DFT results

Task: estimate the MACE-MPA-0+D3(BJ) (machine-learned potential) result for a neutral Se vacancy (next to 3 Mo) in WMoSe4 (space group P-6m2) (under -1.6% of biaxial strain in the (0001) plane, 24-atom cell, from the pure elements).
Answer: formation energy E_f 2.73 eV

Q: What does hybrid DFT (HSE06) give for the (112̄0) surface plane of ordered Cd₀.₅Hg₀.₅Te (space group No. 160) (slab thickness = 4.6 Å)?
A: The electron affinity (EA) is 3.29 eV.

Q: What does SevenNet-l3i5+D3(BJ) (machine-learned potential) give for a neutral F interstitial defect in PI₃ (space group No. 148) (supercell of 32 atoms, under iodine-rich conditions)?
A: The formation energy E_f is -2.49 eV.

Q: What does DFT (PBE) give for a neutral Li monovacancy in lithium magnesium manganese oxide Li₂MgMn₃O₈ (space group No. 166) (28-site supercell, all Δμ = 0 relative to the elemental phases) (remark: doubtful: it includes the strain energy of another functional's geometry)?
A: The formation energy E_f is 4.82 eV.

Task: estimate the PET-MAD-S 1.6 (machine-learned potential) result for the molybdenum tungsten oxide MoW₂O₉ (space group No. 65).
Answer: K_0 167 GPa

Task: estimate the DFT (PBEsol) result for the (100) surface plane of ordered W₀.₄Mo₀.₆ (space group No. 12) (slab thickness = 12.8 Å).
Answer: density of states within about 0.2 eV of the Fermi energy 0.739 states/eV per atom

Task: estimate the optB88-vdW result for a Ga atom occupying a Si lattice site (site 5 of 5) in ordered Ge₀.₃₇₅Si₀.₆₂₅ (space group No. 6) (1 of 20 replaced) (remark: doubtful: it includes the strain energy of another functional's geometry).
Answer: substitution energy E_sub 0.37 eV

Measurements on AlN (P63mc) find a = 3.112, c = 4.982 Å (wurtzite) and a density of 3.26 g/cm³ (hexagonal, theoretical).
Task: estimate the DFT (PBE) result for wurtzite AlN (space group P63mc).
Answer: unit cell dimension a 3.132 Å, cell parameter along the c axis 5.024 Å, density 3.190 g cm⁻³, mean nearest-neighbor separation 1.904 Å and average bond length from Al to its 4 closest atoms 1.907 Å

Task: estimate the DFT (PBEsol) result for the (112̄0) surface plane of zinc iron telluride ZnFeTe₂ (space group No. 164) (slab thickness = 6.3 Å) (remark: doubtful).
Answer: density of states within about 0.2 eV of the Fermi energy 0.846 states/eV per atom

Task: estimate the HSE06@PBE result for the magnesium zinc cadmium oxide MgZn₂Cd₂O₅ (space group No. 8).
Answer: calculated bandgap energy 2.01 eV

Task: estimate the PBE+D3 result for Sb substituting for Si in α-cristobalite SiO2 (space group P41212) (25% Sb).
Answer: total spin magnetic moment of the cell 1 Bohr magnetons and highest spin moment of any atom 0.179 Bohr magnetons

Q: What does DFT (PBEsol) give for the (001) surface plane of barium silicide BaSi (space group No. 63) (slab thickness = 16.4 Å)?
A: The electron work function is 2.47 eV.